DFT results

DFT-r2SCAN gives Hg1 Pb3 S2 Se2 (R3m) a lowest optical phonon at the zone centre (negative if imaginary) of 22.66 cm⁻¹. DFT-HSE06 predicts that Ca2 O4 Sn1 (Pbam) (+3% equibiaxial strain in (001)) has a calculated band gap of 4.42 eV. Experimentally, unstrained Ca2 O4 Sn1 (Pbam) has a band gap of 5.05 eV.